1. amorphous SiO2 with 4.1 OH/nm², band of the O-H stretch of weakly hydrogen-bonded OH bonded to Si (one mode per cell) at the reacting site after the step O-H* + O-Ru(EtCp)* → (O)2Ru* + EtCpH (earlier: Ru(EtCp)(dmpd) binds at O-H and loses dmpd as Hdmpd; dmpd = 2,4-dimethylpentadienyl), computational cell 1.5 nm² in area: r2SCAN+rVV10 (remark: one small patch, and a learned potential made the glass; the product may have lower forms) mean length of the stretching bonds 0.962 Å, Cartesian force constant between the bond's two atoms (along the bond) 49.1 eV/Å², hydrogen-bond length from H to O 2.25 Å
2. β-Si3N4(0001) surface terminated with 6.0 NH2 and 6.0 NH per nm², band of the antisymmetric N-H stretch of weakly hydrogen-bonded NH2 bonded to Si (3 modes per cell) at the reacting site before the step N-H* + Ru(EtCp)(dmpd) → N-Ru(EtCp)* + Hdmpd (dmpd = 2,4-dimethylpentadienyl), computational cell 1.5 nm² in area: r2SCAN+rVV10 mean length of the stretching bonds 1.011 Å, Cartesian force constant between the bond's two atoms (along the bond) 41.8 eV/Å², hydrogen-bond length from H to N 2.24 Å
3. bare (-111) surface of monoclinic HfO2, band of the Hf-F stretch of F bonded to Hf and Mo (mixed with the Hf-F stretch of F bonded to two Hf; the 3rd highest in wavenumber of 3 such; one mode per cell) at the reacting site after the step MoF6 → MoF5* + F*, computational cell 1.3 nm² in area: rev-vdW-DF2 (remark: other bonds also changed, which the equation doesn't show; the product may have lower forms) mean length of the stretching bonds 2.104 Å
4. otherwise clean Si(001)-2×1, with its top layer of Ge, band of the Ge-H stretch of GeH bonded to Ge and two Si (one mode per cell) at the reacting site after the step SiH2* → SiH* + H* (bridging neighbouring atoms of two dimers in one row (Ge and Ge)), 2.4 nm² cell: r2SCAN+rVV10 (remark: the product may have lower forms) mean length of the stretching bonds 1.541 Å, Cartesian force constant between the bond's two atoms (along the bond) 15.0 eV/Å²